[r2SCAN] V₃Pd₆Cu₂Ag (No. 65): density = 10.05 g/cm³, mean distance to the nearest neighbour = 2.652 Å, lattice constant a = 3.859 Å, lattice constant b = 11.68 Å, lattice constant c = 7.524 Å, mean distance from Ag to its 12 nearest neighbours = 2.770 Å